crystal; functional; remark; Ir-C distance in the transition state (breaking bond) [Å]; C-H distance in the transition state (forming bond) [Å]; magnitude of the transition state's imaginary frequency (rigid slab) [cm-1]; net Bader charge on the adsorbate in the transition state [e]; zero-point correction to the forward barrier [eV]
reaction Ir(Cp)* + H* → Ir* + CpH* on Ir(111); rev-vdW-DF2; "the saddle is only one stage's, and another may be higher; DFT didn't follow the whole path"; 3.33; 1.13; 50; -0.07; 0.05